DFT results

formula  space group  system  method  remark  result
ordered AlP0.25As0.75  P3m1, trigonal  -  HSE06  -  calculated width of the largest electronic gap close to E_F 2.363 eV; calculated gap between the highest occupied and lowest unoccupied levels 2.363 eV
Se1 Zr2  P63/mmc, hexagonal  S_Se, 1-in-8 replacement  r2SCAN  -  substitution energy -0.6 eV
SnBiSbTe4  -  sheet  r2SCAN  -  a-axis lattice constant 4.386 angstrom; lattice parameter b 7.606 angstrom; thickness excluding van der Waals radii 11.19 angstrom
Al2 Au3  Pnma, orthorhombic  (100) facet, film 6.0 angstroms in thickness  r2SCAN  -  D(E) averaged from about 0.2 eV below to about 0.2 eV above E_F 0.359 states/eV per atom
Ca1 La2 O6 Zr1  R3, rhombohedral  Ce_La (site 2 of 2), 1-in-6 replacement  HSE06  doubtful: it includes the strain energy of another functional's geometry  substitution energy -0.7 eV
Cu3 Ni6 Sb1 Sn2  P-3m1, trigonal  (10-10) facet, film 7.2 angstroms in thickness  r2SCAN  -  surface energy per unit area 1.4 J/m2
tialite (Al2TiO5)  -  Hf_Ti, 1-in-6 replacement  LDA  doubtful: it includes the strain energy of another functional's geometry  substitution energy -0.9 eV
GdPt2Ge2  P4/nmm  -  r2SCAN  -  compression modulus 144 GPa
ordered AgCl0.75Br0.25  I-42m, tetragonal  Te_Cl (site 2 of 2), 1-in-12 replacement  MS-B86bl  -  calculated width of the largest electronic gap close to E_F 1.166 eV; calculated gap between the highest occupied and lowest unoccupied levels 0.000 eV
Ag1 Mg6 Pt5  -  film with its surfaces parallel to the (001) planes, ~14 Å thick ({101} of the parent tetragonal lattice)  r2SCAN  -  WF 4.2 eV
InGeGaTe3  P3m1  Si substituting for Ga, 1 in 4  r2SCAN+SOC  doubtful: it includes the strain energy of another functional's geometry  substitution energy 1.0 eV
Bi1 In3 Sn1  C2/m, monoclinic  Cd_In (next to 3 Bi, 6 In and 3 Sn), 1-in-18 replacement  PBEsol  doubtful: the cells may differ in a second way, such as a distortion that only some of them made, so their differences needn't come from the stated change  substitution energy 0.2 eV
Fe1 P1 Se1  P21/c, monoclinic  -  PET-OMAD-S (machine-learned potential)  -  V/N 14 Å³/atom
Bi1 Br1 Se1  -  Bi_Br (q = 0) in a sheet, 36-atom supercell, referenced to the pure elements  PBEsol  -  formation energy E_f 3.0 eV
ordered IrGa0.75Al0.25  P4/mmm, tetragonal  Ir_Al (q = 0), 32-atom supercell, referenced to the pure elements  r2SCAN+SOC  doubtful: it includes the strain energy of another functional's geometry  formation energy E_f 3.7 eV
La2 Pt3 Si4 Sn1  C222, orthorhombic  -  AM05  -  D(E) averaged from about 0.4 eV below to about 0.4 eV above E_F 0.299 states/eV per atom
Ge1 La1 Ta1  P4/nmm, tetragonal  -  MACE-MPA-0 (machine-learned potential)  without LO-TO splitting  highest phonon wavenumber at q = 0 (without LO–TO splitting) 179 cm^-1
S4 Sn1 Zr1  Pmc21, orthorhombic  2D slab, 2-layer-thick film  HISS  -  VBM depth below vacuum 7.7 eV
Cr1 Mn4 W1  F-43m, cubic  Sb_Cr, 1-in-4 replacement  SOGGA11  -  D(E) averaged from about 0.4 eV below to about 0.4 eV above E_F 1.539 states/eV per atom
Al2 Fe3  Fdd2, orthorhombic  (010) facet, film 12.3 angstroms in thickness  PBEsol+DMFT  -  largest paramagnetic-state d-shell local moment at long times 2.107 μ_B; maximum instantaneous local moment of a d shell 2.472 μ_B
As1 In1 Te1 Zn1  R3m, rhombohedral  (11-20) facet, film 6.4 angstroms in thickness  LDA  doubtful: it includes the strain energy of another functional's geometry  surface energy per unit area 0.6 J/m2
Hf2TiPt2NiAl3  Amm2  -  HSE06  -  S-wave velocity of the polycrystalline material 2.857 km s⁻¹; elastic-constant Debye temperature T_D 374.1 K
C2 Cr1 Ta1  R-3m, rhombohedral  Mn_Cr, 14.3% Mn-doped  PBEsol  -  a-axis lattice constant 3.071 angstrom; cell parameter along the c axis 14.28 angstrom; doped-site bond distance d_avg, averaged over the 6 nearest neighbours 2.083 angstrom; change in average atomic volume -0.350 %
RuFeIrSi  F-43m  Au substituting for Ru, 12.5% Au  PBEsol  -  a-axis lattice constant 5.895 angstrom; doped-site bond distance d_avg, averaged over the 8 nearest neighbours 2.609 angstrom; change in average atomic volume 1.098 %
S2 Zr1  R-3m, rhombohedral  2D slab, 1L  rVV10  -  hole eff. mass (directional harmonic avg.) 0.272 m0
AgIn3Sb2Te2  P-4m2  neutral Sb vacancy, 32-atom cell, from the pure elements  HSE06  doubtful: it includes the strain energy of another functional's geometry  formation energy E_f 3.0 eV
AgTlI2  I4/mcm  (101) surface, 11.1 Å film  HSE06  -  calculated band gap E_g 3.0 eV
La3FeC3  Cmcm  (001) surface, 5.4 Å film  HSE06  -  D(E) averaged from about 0.2 eV below to about 0.2 eV above E_F 0.224 states/eV per atom; spin polarization ratio near the Fermi energy 39.98 %; maximum atom-resolved spin moment 1.836 μ_B
Sb4 Se3  R-3m, rhombohedral  -  r2SCAN+D3(BJ)  -  D(E) averaged from about 0.4 eV below to about 0.4 eV above E_F 0.100 states/eV per atom
As1 Cr1 Sb4 Zr10  C2, monoclinic  Sb_i (q = 0), 32-atom supercell, referenced to the pure elements  r2SCAN+SOC  doubtful: it includes the strain energy of another functional's geometry  formation energy E_f 2.2 eV
Ba1 Ga2 Ir1 Pt1  P4/nmm, tetragonal  -  optB88-vdW  doubtful: it includes the strain energy of another functional's geometry  formation energy from the elements -0.7 eV atom⁻¹
PrSF  P4/nmm  (100) surface, 5.8 Å film  PBEsol  -  WF 4.3 eV